DFT results

formula; space group; case; theory; remark; result
MgCd2Te3; Cc; -; HSE06; -; "lattice parameter a 7.992 angstrom; length of lattice vector b 13.84 angstrom; unit cell dimension c 7.999 angstrom; density 5.032 g cm⁻³; mean distance to the closest neighbouring atom 2.810 angstrom; conventional unit cell angle β 109.5 degrees"
ordered InSe₀.₅S₀.₅; Imm2; nanosheet, 1L; r2SCAN+D3(BJ); -; ionisation energy 6.41 eV
In₂Ga₄AsSb₅; P3m1; -; r²SCAN; -; computed HOMO-LUMO gap 0.000 eV
NiAs-type PtSn; -; Ge dopant on a Sn site (GeSn), 6.25% Ge doping; r²SCAN; -; DOS within ~0.4 eV of EF 0.338 states/eV per atom
RhAuGa₃; C2/m; (110) surface plane, d_slab = 4.4 Å; HSE06; doubtful: it includes the strain energy of another functional's geometry; surface energy per unit area 0.89 J/m^2
Rb₂NbO₃F; -; (100)-oriented film, t ≈ 10 Å, outermost Rb atoms replaced with K; HSE06; -; EA 2.93 eV
MgHg₂Zn₂Se₅; I4̄m2; (100) surface plane, d_slab = 4.2 Å; HSE06; -; EA 3.59 eV
CsCdInP₂; C2/m; (100) surface plane, d_slab = 20.5 Å; sX-LDA; -; EA 3.04 eV
Pd₅Sn; C2/m; (100) surface plane, d_slab = 12.4 Å; r²SCAN; -; "mean distance to the closest neighbouring atom 2.732 angstrom; film thickness (nucleus to nucleus) 10.90 angstrom; smallest interatomic separation 2.697 angstrom"
InGaSSe; -; Si dopant on a Ga site (SiGa) in a sheet, 1 out of 9; r²SCAN; doubtful; "net μ_spin per cell 0.500 μ_B; max. atomic spin moment ms 0.038 μ_B"
K₃Cl₂I; P3̄m1; -; HSE06; -; computed bandgap 4.68 eV
Na₂AcYS₄; P2/m; P dopant on a S site (PS) (next to 2 Ac, 3 Na and 1 Y), 1 out of 16; vdW-DF2; -; net μ_spin per cell 1 μ_B
Ni5Zn2As; I4/mmm; (100) surface, 5.4 Å film; r²SCAN; -; surface energy per unit area 1.78 J/m^2
chromium gallium carbide; R3m; (112̄0) surface plane, d_slab = 4.2 Å; PET-OMat-S (machine-learned potential); -; surface energy per unit area 2.39 J/m^2
Ti₄W; P2₁/m; -; rev-vdW-DF2; -; computed bandgap 0.00 eV
RbNaS; P4/nmm; (100) surface plane, d_slab = 9.3 Å; PBEsol; -; EA 1.59 eV